Simulation summary

When LaIr3Si2 (space group Cccm) is calculated with r2SCAN, the formation energy from the elements is -1.02 eV/atom. When FeNb2S6 (space group P6_3/mcm) is calculated with r2SCAN+rVV10, the formation energy from the elements is -0.94 eV/atom. We ran HSE06 on Ba3Hf2ZrO9 (space group P6_3/mmc) and found that its formation energy from the elements is -3.38 eV/atom. When SrAlBO4 (space group Cc) is calculated with HSE06, the formation energy from the elements is -2.96 eV/atom. When GaHTe2 (space group Cc) is calculated with HSEsol, the formation energy from the elements is -0.16 eV/atom. When TlCu(CO3)(OH) (space group P63/m) is calculated with r2SCAN+rVV10, the formation energy from the elements is -1.14 eV/atom. When LaMgTl (space group P6_3mc) is calculated with PBE, the formation energy from the elements is -0.35 eV/atom. When AuCu3-type TmTl3 is calculated with PBE, the formation energy from the elements is -0.16 eV/atom. We ran r2SCAN+rVV10 on TiMn2Pt3Sn3 (space group Imm2) and found that its formation energy from the elements is -0.65 eV/atom. When Fe7B3 (space group P6_3mc) is calculated with r2SCAN, the formation energy from the elements is -0.15 eV/atom. When ZrSnF6 (space group R-3) is calculated with r2SCAN, the formation energy from the elements is -3.35 eV/atom. When Ta4CoIr (space group I422) is calculated with r2SCAN, the formation energy from the elements is -0.32 eV/atom.